Computed values

compound & case & method & Cl-H distance (bond that the reaction breaks) [Å] & Cl-H Mayer bond order (bond that the reaction breaks) & Cu-Cl distance (bond that the reaction forms) [Å] & Cu-Cl Mayer bond order (bond that the reaction forms) & Cu-H distance (bond that the reaction forms) [Å] & Cu-H Mayer bond order (bond that the reaction forms) \\
\hline
reactant complex of the gas-phase oxidative addition CuCp + HCl → CuHCpCl & spin multiplicity 1 & ωB97X-D3(BJ) & 1.29 & 0.95 & 2.24 & 0.45 & 2.79 & 0.00 \\